baddeleyite-type HfO2, Cu_{i}–Sr_{Hf} center, charge +2, spin 1/2, about C1 symmetry, nucleus: O with 1 O at 2.09 Å and 4 Hf at 2.15 to 2.45 Å, 2.09 Å from the atom with the most spin
functional: DD-PBE0 on HSE06 geometries
¹⁷O isotropic hyperfine coupling constant: -72.3 MHz
¹⁷O dipolar hyperfine coupling T (A∥ = a_iso + 2T): -65.8 MHz
CQ(¹⁷O): -5.91 MHz
net spin within the atom's Voronoi cell: 0.396 electrons

monoclinic ZrO2 (space group P2_1/c, monoclinic), In_{Zr}, charge 0, spin 1/2, about C1 symmetry, nucleus: O with 2 Zr at 2.04 to 2.11 Å and 1 In at 2.10 Å, 2.72 Å from the atom with the most spin
functional: DD-PBE0 on HSE06 geometries
remark: a lower, rearranged state exists
¹⁷O isotropic hyperfine coupling constant: -5.71 MHz
¹⁷O dipolar hyperfine coupling T (A∥ = a_iso + 2T): -5.33 MHz
CQ(¹⁷O): -2.49 MHz
net spin within the atom's Voronoi cell: 0.029 electrons